Computed values

CoCp(CO)2 adsorbed on bare bixbyite In2O3(111) (undissociated, 0.56 molecules/nm²) was studied in ωB97M-V//r2SCAN+rVV10 (remark: not checked against measurements), where its energy of adsorption, negative when adsorption is favorable equals -1.19 eV. SiMe3(NHSiMe3) adsorbed on α-cristobalite SiO2(101) with 4.9 F per nm² (undissociated, 0.61 molecules/nm²) was studied in RPBE-D3//r2SCAN+rVV10 (remark: not checked against measurements), where its energy of adsorption, negative when adsorption is favorable equals -0.56 eV. Within rev-vdW-DF2, H₂O adsorbed on Ru(0001) precovered with 1.3 dmbd per nm² (1.59 nm² cell, dmbd: 2,3-dimethylbutadiene) (remark: this method missed its lab check on clean surfaces) is found to have an Ead (negative = bound) of -0.57 eV. Ni(CO)4 adsorbed on Si-terminated NiSi2(111) precovered with 2.6 N(CH3)2 per nm² (1.15 nm² cell) was studied in RPBE//rev-vdW-DF2 (remark: the same calculation in rev-vdW-DF2 missed its lab check on clean surfaces; an adsorbed state may be short-lived), where its Ead (negative = bound) equals 0.48 eV and its change in adsorption energy relative to the clean surface (positive = weaker binding) equals 0.28 eV. Within RPBE//rev-vdW-DF2, Cl atom on Si-terminated IrSi(011) with axes b < a < c and a CH₂CHCH₂ precoverage of 2.5 nm⁻² (periodic surface cell of 1.57 square nanometres) (remark: the same calculation in rev-vdW-DF2 missed its lab check on clean surfaces) is found to have an Ead (negative = bound) of -2.93 eV and a change in adsorption energy relative to the clean surface (positive = weaker binding) of 0.37 eV. Within RPBE//rev-vdW-DF2, CoI₂ adsorbed on CoSi₂(110) exposing both Co and Si atoms (remark: the same calculation in rev-vdW-DF2 missed its lab check) is found to have an Ead (negative = bound) of -2.58 eV and a formation energy, ΔE_form, using solid Co, HI gas and H₂ gas as references of -2.09 eV. hydroxylated monoclinic HfO₂(001) (7.6 bridging OH per nm²) with adsorbed TaCl₅ (undissociated, 0.95 molecules/nm²) was studied in ωB97M-V//r2SCAN+rVV10 (remark: not checked against measurements), where its energy of adsorption, negative when adsorption is favorable equals -2.57 eV. Within ωB97M-V//r2SCAN+rVV10, CoCp2 adsorbed on GaN(0001), with NH2 on three in four of the top Ga atoms and NH3 on the rest (undissociated, 0.95 molecules/nm²) (remark: not checked against measurements; the slab has an unscreened polarization field) is found to have an energy of adsorption, negative when adsorption is favorable of -0.56 eV. atomic I coadsorbed with a pre-existing Br adlayer (6.5 atoms nm⁻²) on Si-terminated NbSi₂(10-12) (periodic surface cell of 1.53 square nanometres) was studied in RPBE//rev-vdW-DF2 (remark: the same calculation in rev-vdW-DF2 missed its lab check on clean surfaces; the surface itself rearranges), where its Ead (negative = bound) equals -1.12 eV and its change in adsorption energy relative to the clean surface (positive = weaker binding) equals 1.13 eV. Within rev-vdW-DF2//r2SCAN+rVV10, acetylacetone (enol) adsorbed on bare β-Si3N4(10-10) (undissociated, 0.76 molecules/nm²) (remark: not checked against measurements; at best metastable, as a reacted form is lower in r2SCAN+rVV10; a bond of the surface opens) is found to have an energy of adsorption, negative when adsorption is favorable of -3.22 eV. Within rev-vdW-DF2//r2SCAN+rVV10, W(NtBu)2(NMe2)2 adsorbed on fluorinated rutile SnO2(110), with 4.7 terminal F and 4.7 bridging F per nm² (undissociated, 0.58 molecules/nm²) (remark: not checked against measurements; its spin isn't that in which it was relaxed; the gap nearly closes, so it's sensitive to the cell and method; depends on the slab's thickness) is found to have an energy of adsorption, negative when adsorption is favorable of -2.23 eV. SiH₄(ads) on Si-terminated t-WSi₂(112) (Br precoverage = 6.4 nm⁻²) (periodic surface cell of 1.24 square nanometres) was studied in RPBE//rev-vdW-DF2 (remark: the same calculation in rev-vdW-DF2 missed its lab check on clean surfaces; the surface itself rearranges; the layer has a lower arrangement that the search missed), where its Ead (negative = bound) equals 0.30 eV and its change in adsorption energy relative to the clean surface (positive = weaker binding) equals 0.20 eV. Within HSE06-D3//r2SCAN+rVV10, the CO₂/GaAs(110) adsorption system with a bare substrate (undissociated, 0.74 molecules/nm²) (remark: the same calculation in r2SCAN+rVV10 missed its lab check) is found to have an energy of adsorption, negative when adsorption is favorable of -0.32 eV. EtSH adsorbed on fluorinated anatase TiO2(001), with 4.7 terminal F per nm² (undissociated, 0.78 molecules/nm²) was studied in RPBE-D3//r2SCAN+rVV10 (remark: not checked against measurements; the real surface's reconstruction is left out), where its energy of adsorption, negative when adsorption is favorable equals -0.67 eV. aniline adsorbed on Ge(100)-(2×1), with one SH and one H on each dimer, and every SH on the same side of the row (coverage 0.78 per nm², intact) was studied in rev-vdW-DF2//r2SCAN+rVV10 (remark: not checked against measurements), where its energy of adsorption, negative when adsorption is favorable equals -0.60 eV. Al(C₂H₅)₃ on the N(CH₃)₂-modified Al₃Ta(110) slab (aluminum termination, initial N(CH₃)₂ surface density 2.9 per nm²) (periodic surface cell of 1.4 square nanometres) was studied in RPBE//rev-vdW-DF2 (remark: the same calculation in rev-vdW-DF2 missed its lab check on clean surfaces; it may split as it lands), where its Ead (negative = bound) equals 0.29 eV. CF2 adsorbed on amorphous Ta2O5 with 4.7 OH per nm² (coverage 0.79 per nm², intact) was studied in rev-vdW-DF2//r2SCAN+rVV10 (remark: not checked against measurements; one small patch, and a learned potential made the glass; the surface is metastable, as it has a lower form; at best metastable, as a reacted form is lower in r2SCAN+rVV10; a bond of the surface opens), where its energy of adsorption, negative when adsorption is favorable equals -1.24 eV. NO on (2×1) Si₀.₅Ge₀.₅(100) with the dimer dangling bonds saturated by chlorine, one Cl per dimer atom (undissociated, 0.82 molecules/nm²) was studied in RPBE-D3//r2SCAN+rVV10 (remark: not checked against measurements; the gap nearly closes, so it's sensitive to the cell and method; one random arrangement of the alloy; at best metastable, as a reacted form is lower in r2SCAN+rVV10), where its energy of adsorption, negative when adsorption is favorable equals -0.07 eV. CH₃ on Ni-terminated δ-Ni₂Si(100) (b < a < c setting) with 5.7 CO nm⁻² preadsorbed (periodic surface cell of 1.05 square nanometres) was studied in optB88-vdW//rev-vdW-DF2 (remark: the same calculation in rev-vdW-DF2 missed its lab check on clean surfaces), where its Ead (negative = bound) equals -2.04 eV and its change in adsorption energy relative to the clean surface (positive = weaker binding) equals 0.07 eV. SiH3N(CH3)2 adsorbed on Si-terminated Mo3Si(110) precovered with 7.4 Br per nm² (1.35 nm² cell) was studied in optB88-vdW//rev-vdW-DF2 (remark: the same calculation in rev-vdW-DF2 missed its lab check on clean surfaces), where its Ead (negative = bound) equals -0.56 eV. Within optB88-vdW//rev-vdW-DF2, H₂O on Mo(321) with 2.7 preadsorbed CH₂CHCH₂ per nm² (periodic surface cell of 1.11 square nanometres) (remark: the same calculation in rev-vdW-DF2 missed its lab check on clean surfaces; the layer rearranges into a higher form than its reference, and a lower one may exist) is found to have an Ead (negative = bound) of -0.56 eV and a change in adsorption energy relative to the clean surface (positive = weaker binding) of 0.29 eV. Within r2SCAN+rVV10//rev-vdW-DF2, Al(acac)(CH₃)₂ adspecies on the (110) surface of Al/Ru-terminated RuAl (acac: acetylacetonate) (remark: the same calculation in rev-vdW-DF2 missed its lab check; the slab's lower magnetic state isn't used) is found to have an Ead (negative = bound) of -2.68 eV and an E_f (vs. Al(s), CH₄(g), H₂O(g), H₂(g)) of 2.69 eV. Within rev-vdW-DF2//r2SCAN+rVV10, B₂H₆ adsorbate on a substrate-free WSe₂ monolayer (undissociated, 0.66 molecules/nm²) (remark: not checked against measurements) is found to have an energy of adsorption, negative when adsorption is favorable of -0.22 eV. Within r2SCAN+rVV10//rev-vdW-DF2, atomic chlorine adsorbed on rhodium (211) with phosphorus preadsorbed at 3.7 atoms/nm² (periodic surface cell of 1.07 square nanometres) (remark: the same calculation in rev-vdW-DF2 missed its lab check on clean surfaces; the slab's lower magnetic state isn't used) is found to have an Ead (negative = bound) of -3.74 eV and a change in adsorption energy relative to the clean surface (positive = weaker binding) of 0.31 eV.